| crystal | space group | case | functional | remark | binding energy of interstitial Br to the vacancy (positive if they attract, without zero-point energy) [eV] | binding energy of interstitial Br to the vacancy (positive if they attract, with zero-point energy from r2SCAN) [eV] |
|---|---|---|---|---|---|---|
| VSi2 | P6_222 | Br bound to the V vacancy, Br coordinated by 4 V and 8 Si, one Si displaced from its lattice site onto the V sublattice | RPBE on rescaled r²SCAN geometries | not checked against measurements; the lowest interstitial has a host atom off its site, which may take a high barrier to reach; in the undisturbed crystal it would dissolve less, bind to vacancies much more strongly and perhaps move faster | 3.80 | 3.80 |